Computed values

According to GGA-PBEsol, a two-dimensional crystal of lead iodide (+2% biaxial strain in its plane) has a minimum optical phonon frequency ω_min at the Γ point (imaginary modes negative) of 58.32 cm^-1.

According to GGA-PBE, trigonal Zr4Al2CN [P-3m1] has a density of 5.449 g cm⁻³, an average nearest-neighbor distance of 2.463 Å, a lattice constant a of 3.293 Å, a unit-cell parameter c of 14.44 Å and a ⟨d⟩ from the Zr site to its 3 NNs of 2.282 Å.